First-principles data

compound	space group	method	energy relative to the composition-weighted average of Si4Ge3Sn and Si4C3Sn in their P3m1 forms [meV/atom]
Si4Ge2CSn	Cm, no. 8	PBE	67.72